| Compound | Symmetry | System | Theory | Result |
|---|---|---|---|---|
| BaSrSb2O6 | Cm | - | MACE-MPA-0 (machine-learned potential) | lowest zone-center optical phonon frequency (negative if imaginary) 49.30 1/cm |
| Ag8Zr | I4/mmm | - | PBEsol | lowest zone-center optical phonon frequency (negative if imaginary) 87.12 1/cm |
| C2Cl4N3P | Cmcm | 2 GPa | r2SCAN+D3(BJ) | lowest zone-center optical phonon frequency (negative if imaginary) 44.02 1/cm |
| NiRhVNb5 | Pmm2 | - | PET-OMat-S (machine-learned potential) | lowest zone-center optical phonon frequency (negative if imaginary) 117.3 1/cm |
| CrIr5 | P-62m | - | PET-OMat-S (machine-learned potential) | lowest zone-center optical phonon frequency (negative if imaginary) 124.2 1/cm |
| AlGa3NP3 | R3m | - | PET-MAD-S 1.6 (machine-learned potential) | lowest zone-center optical phonon frequency (negative if imaginary) 71.04 1/cm |
| Mg3STe2 | P3m1 | - | GAM | lowest zone-center optical phonon frequency (negative if imaginary) 24.53 1/cm |
| Pb3AsClBr2 | P4/mmm | - | PBEsol | lowest zone-center optical phonon frequency (negative if imaginary) -82.77 1/cm |
| IrMnP | P-62m | - | SevenNet-l3i5 (machine-learned potential) | lowest zone-center optical phonon frequency (negative if imaginary) -119.8 1/cm |
| C18Br6 | Fdd2 | 3 GPa | HSE06+D3(BJ) | lowest zone-center optical phonon frequency (negative if imaginary) 21.62 1/cm |
| calcium zirconate | R-3c | - | rigid-ion Morse (force field) | lowest zone-center optical phonon frequency (negative if imaginary) -102.5 1/cm |
| Nb15Ti | Pm-3m | - | HISS | lowest zone-center optical phonon frequency (negative if imaginary) 64.28 1/cm |
| C3S8 | P-1 | 3 GPa | MACE-MPA-0+D3(BJ) (machine-learned potential) | lowest zone-center optical phonon frequency (negative if imaginary) 47.97 1/cm |
| AuMgSb | F-43m | -2% (001) biaxial strain | PET-OMAD-S (machine-learned potential) | lowest zone-center optical phonon frequency (negative if imaginary) 123.6 1/cm |
| In2Pd4LuMg | R-3m | - | MACE-MPA-0 (machine-learned potential) | lowest zone-center optical phonon frequency (negative if imaginary) 59.69 1/cm |
| ordered Ge0.5Si0.5O2 | I41md | +3% (001) biaxial strain | PBEsol | lowest zone-center optical phonon frequency (negative if imaginary) 182.5 1/cm; average electronic part of the relative permittivity 3.972; directionally averaged long-wavelength refractive index 1.993; birefringence n_∥ − n_⊥ relative to the optic axis 0.051 |